- Rb4Ac3ScS8 [R-3m]: r2SCAN+rVV10 EFG V_zz (Sc) 0.48 ×10²¹ V/m², (V_xx − V_yy)/V_zz at the Sc site 0.00, Sc NQCC (absolute value) 2.53 MHz, highest NQR transition frequency for Sc 0.543 MHz, EFG V_zz (Ac) 21.0 ×10²¹ V/m², (V_xx − V_yy)/V_zz at the Ac site 0.43
- Cm2AsSe [R-3m]: r2SCAN+rVV10 mean net atomic charge of curium from Bader analysis 1.53 e, mean net atomic charge of As from Bader analysis -1.68 e, mean net atomic charge of Se from Bader analysis -1.37 e